zinc-blende gallium antimonide, nearest-neighbor H_i–V_Ga pair, charge -2, atom: Sb with 3 Ga at 2.63 to 2.64 Å, 2.3 Å from the defect; r2SCAN meta-GGA; Bader charge of Sb (ground state): -0.21 e; change in the Bader charge of Sb (from the perfect crystal): 0.10 e
excess Sb atom in non-crystalline Ta50Si20N30, starting positions at the largest voids, after relaxation, mean over sites; r2SCAN meta-GGA (remark: a learned potential made the glass); Bader charge of Sb (at the easiest hop's saddle): -0.55 e; Bader volume of Sb (at the easiest hop's saddle): 25.0 Å³; magnetic moment of Sb (at the easiest hop's saddle): 0 μB; distance from Sb to its nearest atom (at the easiest hop's saddle): 2.64 Å
rhombohedral LaAlO3 (R-3c), Sb on Al's site, charge 0, atom: Sb with 6 O at 2.08 to 2.18 Å, part of the defect; r2SCAN meta-GGA; Bader charge of Sb (ground state): 2.04 e
tetragonal N5 Ta4 (I4/m, tetragonal), Sb_i diffusion; r2SCAN meta-GGA; Bader charge of Sb (in the lowest state): 2.05 e; magnetic moment of Sb (in the lowest state): 0 μB; relaxation volume (in the lowest state): 13.4 Å³; shortest Sb-N distance (in the lowest state): 2.04 Å